First-principles data

compound & symmetry & observed & theory & formation energy [eV per atom] \\
\hline
NaFe$_{2}$O$_{3}$ & P$\bar{3}$m1 & - & r2SCAN+rVV10 & -1.65 \\
CuAu3 & Pm-3m & CuAu3 (phase not stated): formation enthalpy = -16.1 kJ/mol (298 K) & DFT-r2SCAN & -0.02 \\
Rb$_{2}$PdSe$_{2}$ & Immm & - & DFT-r2SCAN & -1.05 \\
SbAs3Se6 & P1 & - & r2SCAN+rVV10 & -0.17 \\
TiRhGe & Pnma & - & DFT-r2SCAN & -0.82 \\
U$_{9}$C$_{3}$P$_{2}$S$_{4}$ & P31m & - & DFT-r2SCAN & -1.15 \\
Cs$_{3}$NiCoO$_{5}$ & P2$_{1}$/m & - & DFT-r2SCAN & -1.36 \\
GdPd$_{7}$Si & F$\bar{4}$3m & - & DFT-PBE & -0.53 \\
Rb$_{2}$PtC$_{2}$ & P$\bar{3}$m1 & - & r2SCAN+rVV10 & -0.13 \\
Ca$_{4}$CoO$_{5}$ & R$\bar{3}$m & - & r2SCAN+U+rVV10 & -2.86 \\
HgPt2I6 & P21/c & - & r2SCAN+rVV10 & -0.18 \\
NaMnAs & P4/nmm & - & DFT-HSE06 & -0.67 \\
ReCoNi$_{2}$ & Pmmn & - & DFT-r2SCAN & 0.06 \\
CsAg2I3 & Cmcm & - & r2SCAN+rVV10 & -0.79 \\
CaGaSn & P3m1 & - & r2SCAN+rVV10 & -0.55 \\
Li$_{2}$RuO$_{3}$ (lithium ruthenate) & C2/c & - & DFT-r2SCAN & -1.71 \\